Simulation summary

| Compound | Symmetry | Case | Theory | Remark | ΔE for the lowest-energy site swap of two unlike atoms [eV] |
|---|---|---|---|---|---|
| DyNiGa2 | Cmcm | - | r²SCAN | - | 1.13 |
| intermetallic Hf2Re3Mn | P63/mmc, hexagonal | - | r²SCAN | - | 0.55 |
| intermetallic Hf3Ni3Zn2 | P63/mcm, hexagonal | - | r²SCAN | - | 0.95 |
| intermetallic Sr2Pd2Bi3 | Cmcm, orthorhombic | - | r2SCAN+rVV10 | - | 0.25 |
| AgMgInSe3 | Cm | - | r2SCAN+rVV10 | - | 0.15 |
| Bi3AsTe6 | Pm, monoclinic | elements: metals | r²SCAN | - | -0.22 |
| LaTaN3 | P21/c | - | r²SCAN | - | 4.14 |
| thallium silver telluride Tl5Ag4Te4 | I4/m, tetragonal | - | r²SCAN | - | 0.74 |
| thallium copper hafnium sulfide TlCuHfS3 | Cmcm, orthorhombic | - | r2SCAN+rVV10 | - | 2.28 |
| intermetallic Nb4Ru | R-3m, rhombohedral | elements: metals | r²SCAN | - | 0.08 |
| AgCuZnSiTe4 | I-4 | - | r²SCAN | - | -0.04 |
| intermetallic NbNiOs | P63/mmc, hexagonal | - | r²SCAN | - | 1.60 |
| YMnB | P4/nmm | - | r²SCAN | another defect is cheaper | 2.81 |
| wolframite-type NiMoO4 | - | elements: metals | r2SCAN+U | - | 3.59 |
| Fe3Ni6Ga | P21/m | - | r²SCAN | - | -0.04 |
| barium indium antimonide BaIn2Sb4 | Pnma, orthorhombic | - | r2SCAN+rVV10 | - | 0.60 |
| C14 ZrAl2 | P63/mmc | - | r²SCAN | - | 3.21 |
| bismuth scandium sulfide BiSc6S3 | P21/m, monoclinic | - | r²SCAN | - | 2.42 |
| AgHg2GaS4 | I-42m | - | HSE | - | 0.24 |
| calcium gallium selenide CaGa2Se4 | Cccm, orthorhombic | - | r²SCAN | - | 3.25 |
| calcium iridium boride Ca2IrB | R3m, rhombohedral | - | r2SCAN+rVV10 | - | 1.51 |
| intermetallic La2Rh2In | C2/c, monoclinic | elements: metals | r²SCAN | - | 1.21 |
| Cu2InBSe4 | I-42m, tetragonal | elements: metals | r²SCAN | - | 0.89 |
| samarium indium sulfide SmInS3 | R3c, rhombohedral | elements: metals | r2SCAN+rVV10 | - | 0.14 |
| intermetallic LiCuGa | P63/mmc, hexagonal | - | r²SCAN | - | 0.32 |
| Bi6MoO12 | R-3 | - | r²SCAN | - | 0.69 |
| intermetallic Fe5Ni7 | C2/m, monoclinic | - | r²SCAN | - | 0.02 |
| barium vanadium sulfide Ba2VS4 | P21/m, monoclinic | - | r2SCAN+rVV10 | - | 3.74 |
| Ho2GaSi | P21/m | - | r²SCAN | - | 0.07 |
| Y2Zn2Ga3 | Cmcm | - | r²SCAN | - | 0.25 |
| SrGeSe2 | Pmc21, orthorhombic | - | r2SCAN+rVV10 | - | 1.16 |
| CsAs3O8 | C2/c, monoclinic | - | HSE | - | 9.90 |